Calculated properties

According to r²SCAN, Ba₂Ga₇Sn (P-4m2, tetragonal) has a superconducting critical temperature Tc at μ* = 0.10 of 0.43 K and a superconducting critical temperature Tc at μ* = 0.16 of 0.00 K.